Simulation summary

As₂Sb₄Te₃ in P-3m1, trigonal by r2SCAN+D4 → K_0 35 GPa
Al₂₃O₇ in C2/m, monoclinic by r2SCAN+rVV10 → net spin moment 0.00 μ_B/atom